First-principles data

According to r2SCAN, a Si dangling bond (backed by three O) with added NH2 near the interface of SiO2 on Si(001) (within non-crystalline SiO$_2$, 3.1 Å from interface no. 1) (remark: one site in one model; the site was built around H, so may be tight; a lower structure may be missing; not checked against measurements) has a passivation reaction energy (negative if exothermic) exchanging atoms with N2 molecules and H2 molecules (Fermi level at mid-gap of Si) of -3.77 eV and an energy of passivation by NH$_3$ with elimination of 1/2 H$_2$ (E$_F$ midway between the Si VBM and CBM, negative if exothermic) of -2.78 eV.
At the HSE06 level, a Si dangling bond (backed by three C) with added NH2 near the interface of SiO2 on the polar faces of 4H-SiC (0.8 Å into the 4H-SiC from interface 1, the Si face, (0001), of 4H-SiC against SiO2) (remark: one site in one model; the site was built around H, so may be tight; a lower structure may be missing; the passivant also bonds to other atoms; not checked against measurements) shows a passivation reaction energy (negative if exothermic) exchanging atoms with N2 molecules and H2 molecules (Fermi level at mid-gap of 4H-SiC) of -1.79 eV and a passivation reaction energy (negative if exothermic) from NH3, releasing 1/2 H2 (Fermi level at mid-gap of 4H-SiC) of -0.68 eV.
According to HISS, a vacant O site with NH introduced, near the interface of amorphous Al$_2$O$_3$ on amorphous InGaZnO$_4$ (within non-crystalline InGaZnO$_4$, 6.4 Å from interface no. 1) (remark: one site in one model; the defect moves or rebonds away from this site; a lower structure may be missing; the passivant doesn't stay bonded at the defect; includes a wider rearrangement of the stack; not checked against measurements) has an E$_{pass}$ (N$_2$ and H$_2$ molecular references, < 0 if exothermic) at E$_F$ = E$_{midgap}$ of amorphous InGaZnO$_4$ of 0.15 eV and a passivation reaction energy (negative if exothermic) from NH$_3$, releasing H$_2$, Fermi level at mid-gap of amorphous InGaZnO$_4$ of 1.37 eV.
At the HISS level, a vacant O site with NH introduced, near the interface of amorphous Al$_2$O$_3$ on amorphous InGaZn$_4$O$_7$ (within non-crystalline Al$_2$O$_3$, 0.2 Å from interface no. 1) (remark: one site in one model; a nearby site is lower; a lower state of another sort isn't counted; a lower structure may be missing; not checked against measurements) shows an E$_{pass}$ (N$_2$ and H$_2$ molecular references, < 0 if exothermic) at E$_F$ = E$_{midgap}$ of amorphous InGaZn$_4$O$_7$ of 0.48 eV and a passivation reaction energy (negative if exothermic) from NH$_3$, releasing H$_2$, Fermi level at mid-gap of amorphous InGaZn$_4$O$_7$ of 1.70 eV.
At the HISS level, a vacant O site with NH introduced, near the interface of amorphous HfO$_2$ on amorphous In$_2$O$_3$ (within non-crystalline In$_2$O$_3$, 2.4 Å from interface no. 1) (remark: one site in one model; a lower structure may be missing; the passivant doesn't stay bonded at the defect; includes a wider rearrangement of the stack; not checked against measurements) shows an E$_{pass}$ (N$_2$ and H$_2$ molecular references, < 0 if exothermic) at E$_F$ = E$_{midgap}$ of amorphous In$_2$O$_3$ of 0.70 eV and a passivation reaction energy (negative if exothermic) from NH$_3$, releasing H$_2$, Fermi level at mid-gap of amorphous In$_2$O$_3$ of 1.92 eV.
At the HSE06 level, a Si dangling bond (backed by three Si, a model of the Pb1 centre) with added NH2 near the interface of Si4O5N2 on Si(001) (1.1 Å into the Si from interface 2) (remark: one site in one model; the site was built around H, so may be tight; a lower structure may be missing; not checked against measurements) shows a passivation reaction energy (negative if exothermic) exchanging atoms with N2 molecules and H2 molecules (Fermi level at mid-gap of Si) of -1.42 eV and an energy of passivation by NH$_3$ with elimination of 1/2 H$_2$ (E$_F$ midway between the Si VBM and CBM, negative if exothermic) of -0.31 eV.
According to HISS, a vacant O site with NH introduced, near the interface of amorphous HfO$_2$ on amorphous InGa$_3$Zn$_2$O$_8$ (within non-crystalline HfO$_2$, 0.2 Å from interface no. 1) (remark: one site in one model; includes a wider rearrangement of the stack; a lower structure may be missing; the passivant doesn't stay bonded at the defect; not checked against measurements) has an E$_{pass}$ (N$_2$ and H$_2$ molecular references, < 0 if exothermic) at E$_F$ = E$_{midgap}$ of amorphous InGa$_3$Zn$_2$O$_8$ of -1.32 eV and a passivation reaction energy (negative if exothermic) from NH$_3$, releasing H$_2$, Fermi level at mid-gap of amorphous InGa$_3$Zn$_2$O$_8$ of -0.09 eV.